DFT results

[r2SCAN+rVV10] indium tantalum nitride (InTaN2) (space group #122): V/N = 18 Å^3/atom
[r2SCAN] HfTiNb4O8N4 (space group #7), (100) face: surface energy = 1.3 J m-2
[r2SCAN+rVV10] indium sulfide (InS) (space group #160): modulus of rigidity (G) = 18 GPa, Young's modulus of elasticity = 45 GPa
[r2SCAN] zirconium molybdenum germanide (ZrMoGe) (space group #62), NSP calculation: V/N = 17 Å^3/atom